DFT results

Crystal	System	Method	Remark	Log10 of the net rate per site in s⁻¹, ignoring competing reactions (250 °C)	Log10 of the net rate per site in s⁻¹, ignoring competing reactions (400 °C)	Log10 of the net rate per site in s⁻¹, ignoring competing reactions (550 °C)
hydroxylated monoclinic HfO2(-111), with 2.3 terminal OH and 2.3 bridging OH per nm²	reaction MoCl5 → MoCl4* + Cl* at a full inhibitor layer of aniline (bound by aniline + OH* → C6H6N* + H2O; 4.6 per nm²), 1.31 nm² cell, gas at 10 Pa	transition-state theory on optB88-vdW//r2SCAN+rVV10	not checked against measurements; from a constrained structure, not a true saddle; the final products' energy is unknown; with estimated vibrations	-55.2	-43.1	-35.3